BaTiO$_3$ (perovskite, 8 f.u. cell, 6 Sn in place of Ti), one stress-free SQS supercell, P4mm symmetry, a$_{pc}$ ≤ b$_{pc}$ ≤ c$_{pc}$ by LDA (remark: the same calculation in PBEsol on the r2SCAN+rVV10 structure missed its lab check) => a-axis high-frequency permittivity ε$_∞$ 4.95, ε$_∞$ along b 4.95, c-axis electronic dielectric constant 4.84
perovskite SrTiO3 with 2 In for Ti and 1 O vacancy in 4 formula units, lowest arrangement found, stress-free, space group Cm, pseudocubic axes a ≤ b ≤ c by PBEsol on r2SCAN+rVV10 geometries (remark: this method missed its lab check) => a-axis high-frequency permittivity ε$_∞$ 4.60, ε$_∞$ along b 4.42, c-axis electronic dielectric constant 4.63
perovskite (SrTiO$_3$)_8 containing 3 Sr-site La and 3 Ti-site Al, one SQS realization, zero-stress geometry, s.g. P1, a ≤ b ≤ c in pseudocubic notation by LDA (remark: the same calculation in PBEsol on the r2SCAN+rVV10 structure missed its lab check) => a-axis high-frequency permittivity ε$_∞$ 5.51, ε$_∞$ along b 5.59, c-axis electronic dielectric constant 5.49
BaSnO$_3$ perovskite, (001) film at +1% biaxial strain, space group Fmmm, pseudocubic axes a ≤ b by PBEsol (remark: the same calculation in PBEsol on the r2SCAN+rVV10 structure missed its lab check; its symmetry isn't settled; the gap is narrow, which makes responses unsure) => a-axis high-frequency permittivity ε$_∞$ 5.10, ε$_∞$ along b 5.13, c-axis electronic dielectric constant 5.08
Ruddlesden-Popper-type Sr$_3$Zr$_2$O$_7$, (001) film at +2% biaxial strain, space group Cmc21, the ideal Ruddlesden-Popper cell's axes a ≤ b by PBEsol on r2SCAN+rVV10 geometries (remark: this method missed its lab check) => a-axis high-frequency permittivity ε$_∞$ 4.37, ε$_∞$ along b 4.37, c-axis electronic dielectric constant 4.32
Zr-doped rutile TiO$_2$ (1 Zr replacing Ti in 8 formula units), film orientation (110), coherent with IrO$_2$ substrate, space group P1, ideal rutile basis with a ≤ b by PBEsol on r2SCAN+rVV10 geometries (remark: this method missed its lab check; for one orientation of the dopants) => a-axis high-frequency permittivity ε$_∞$ 7.25, ε$_∞$ along b 7.27, c-axis electronic dielectric constant 7.76
CaZrO$_3$ perovskite, (001)-oriented film under +2% biaxial strain, space group P21/m, pseudocubic setting with a ≤ b by PBEsol (remark: the same calculation in PBEsol on the r2SCAN+rVV10 structure missed its lab check) => a-axis high-frequency permittivity ε$_∞$ 4.71, ε$_∞$ along b 4.65, c-axis electronic dielectric constant 4.69
cell of 16 MgO formula units in the NaCl structure with 4 Be substituting for Mg, one quasi-random cell, (111) film clamped to the lattice of TiN, space group P1, pseudocubic axes a ≤ b ≤ c by LDA (remark: the same calculation in PBEsol on the r2SCAN+rVV10 structure missed its lab check; for one orientation of the dopants) => a-axis high-frequency permittivity ε$_∞$ 3.15, ε$_∞$ along b 3.16, c-axis electronic dielectric constant 3.14
perovskite SrTiO$_3$ with 2 substitutional N_O and 1 V_O in 4 formula units, minimum-energy configuration among those sampled, fully optimized, P1 symmetry, a ≤ b ≤ c in pseudocubic notation by r2SCAN+rVV10 (remark: not checked against measurements; from finite fields, so perhaps 2-3% low) => a-axis high-frequency permittivity ε$_∞$ 5.34, ε$_∞$ along b 5.65, c-axis electronic dielectric constant 5.55
La/V co-substituted anatase TiO$_2$ with 1 La and 1 V on the Ti sublattice per 8 f.u., lowest-energy ordering found, mechanically free, monoclinic Cm, ideal anatase axes chosen so that a ≤ b by LDA (remark: the same calculation in PBEsol on the r2SCAN+rVV10 structure missed its lab check; functionals give different space groups) => a-axis high-frequency permittivity ε$_∞$ 6.39, ε$_∞$ along b 6.26, c-axis electronic dielectric constant 5.60
perovskite LaAlO3, (001) film at +1% biaxial strain, space group Imma, pseudocubic axes a ≤ b by LDA (remark: the same calculation in PBEsol on the r2SCAN+rVV10 structure missed its lab check) => a-axis high-frequency permittivity ε$_∞$ 4.78, ε$_∞$ along b 4.78, c-axis electronic dielectric constant 4.69
anatase cell of 8 TiO$_2$ units with nitrogen replacing 1 of the oxygen atoms and 1 H in the interstices, lowest-energy ordering found, mechanically free, monoclinic Cm, ideal anatase axes chosen so that a ≤ b by PBEsol on r2SCAN+rVV10 geometries (remark: this method missed its lab check) => a-axis high-frequency permittivity ε$_∞$ 6.97, ε$_∞$ along b 7.13, c-axis electronic dielectric constant 6.34